Computed values

Within rev-vdW-DF2, GeO (P213, No. 198) is found to have an average volume per atom of 15 Å³ per atom.